Computed values

With r²SCAN+U, we obtain for CuMnO3 (space group P-1, triclinic) (at 600 K) a median free path of the heat carriers of 24 nm, a median phonon group velocity (heat-carrying modes) of 3.7 km/s and a median lifetime of heat-carrying phonons of 5.4 ps.
With DFT-r2SCAN, we obtain for magnesium orthovanadate (space group Cmce, orthorhombic) (at 300 K) a median free path of the heat carriers of 50 nm, a median phonon group velocity (heat-carrying modes) of 4.2 km/s and a median lifetime of heat-carrying phonons of 11 ps.